DFT (r2SCAN) predicts that Mg2Mo3O11 (space group P3, #143) has an energy of formation of -2.31 eV per atom.
DFT (PBE) predicts that Pb2OF2 (space group P42/nmc, #137) has an energy of formation of -1.87 eV per atom.
r²SCAN+rVV10 gives CsPbIO6 (space group P312, #149) an energy of formation of -0.90 eV per atom.
DFT (r2SCAN) gives Ba2Mn2O5 (space group C2) an energy of formation of -2.56 eV per atom.
DFT (PBE) predicts that KCaSb (space group Pnma, #62) has an energy of formation of -0.81 eV per atom.
r²SCAN+rVV10 predicts that Tl2CaTa2O7 (space group C2/m) has an energy of formation of -2.66 eV per atom.
r²SCAN+rVV10 gives NaCuO (space group I4/mmm, #139) an energy of formation of -1.10 eV per atom.
r²SCANh predicts that lithium niobite (LiNbO2) (space group P63/mmc, #194) has an energy of formation of -2.63 eV per atom.
r²SCAN+rVV10 predicts that LiAsF6·H2O (space group Imma, #74) has an energy of formation of -2.21 eV per atom.
DFT (r2SCAN) predicts that omega-Zr (space group P6/mmm) has an energy of formation of 0.00 eV per atom.
DFT (r2SCAN) predicts that MnFeSn4 (space group P4/m, #83) has an energy of formation of 0.07 eV per atom.
DFT (r2SCAN) gives Zr2CP (space group P63/mmc, #194) an energy of formation of -1.24 eV per atom.
HSEsol gives CsNa2Cu3P2 (space group R-3m, #166) an energy of formation of -0.38 eV per atom.
DFT (r2SCAN) predicts that KNaLi2O2 (space group P4/nmm, #129) has an energy of formation of -1.60 eV per atom.
DFT (r2SCAN) predicts that KLuMn2Te4 (space group Cm, #8) has an energy of formation of -1.03 eV per atom.
DFT (PBE) predicts that CsLiPb2 (space group Fd-3m, #227) has an energy of formation of -0.24 eV per atom.
DFT (r2SCAN) predicts that SrCu2ZnOSe2 (space group C2, #5) (spin-restricted) has an energy of formation of -1.14 eV per atom.
DFT (PBE) predicts that ScTa3Ir2Pt2 (space group Pmmm) has an energy of formation of -0.64 eV per atom.
r²SCAN+rVV10 gives ThI3F (space group C2/m, #12) an energy of formation of -2.17 eV per atom.
DFT (r2SCAN) gives Th(SO4)(TeO3) (space group P21/c) an energy of formation of -2.23 eV per atom.
DFT (r2SCAN) predicts that Na4Al2Si4O12(O2) (space group Fmm2) has an energy of formation of -2.68 eV per atom.
DFT (PBE) predicts that Ba5I8Cl2 (space group C2/m, #12) has an energy of formation of -1.97 eV per atom.
DFT (r2SCAN) gives KSbSe2 (space group Cc) an energy of formation of -0.75 eV per atom.
DFT (r2SCAN) predicts that NaMo3S3 (space group P63/m, #176) has an energy of formation of -0.86 eV per atom.